compound; theory; shortest interfacial Al–Ta bond, adsorbate Al to surface Ta [Å]; minimum Al-Al bond length between adsorbate and surface [Å]; shortest interfacial C–Al bond, adsorbate C to surface Al [Å]; d_max(Al-C) within the adsorbate [Å]; longest C–C bond in the adsorbed species [Å]
Al(CH3CH(CH2)CH3)Cp adsorbed on Al-terminated Al3Ta(110); rev-vdW-DF2; 2.72; 2.77; 2.42; 2.49; 1.54